Calculated properties

We ran HSE06+D3(BJ) on Pt3TeSe2S3 (Cm) (remark: doubtful: it includes the strain energy of another functional's geometry) and found that its formation energy referenced to the Cm phases of Pt3TeS5 and Pt3TeSe5 is -2.554 meV/atom.